Computed values

Crystal & Space group & Functional & Result \\
\hline
Ra2CoNbO6 & I4/mmm & r2SCAN+U & electron mass (in the ab plane) 6.5 m_e; electron mass (along c) 3.4 m_e \\
Sr₂Co(BO₃)₂ & #12 & r2SCAN+U & electron mass (at 11° from the normal to the bc plane) 24 m_e; electron mass (at 11° from c) 43 m_e \\